Computed values

| Formula | Symmetry | Functional | Remark | Electron band mass [m0] |
|---|---|---|---|---|
| trigonal LuLiSTe | P3m1 | DFT-PBEsol | - | 0.67 |
| tetragonal V2AuCuAg4Te8 | I-4m2 | DFT-PBEsol | doubtful | 2.76 |
| triclinic MnMgBr6 | P-1 | DFT-PBEsol | doubtful: it relaxed to a cell whose proportions differ from the given one's by over 8% | 1.27 |
| triclinic MgGeF4 | P1 | hybrid DFT (HSE06) | doubtful | 1.68 |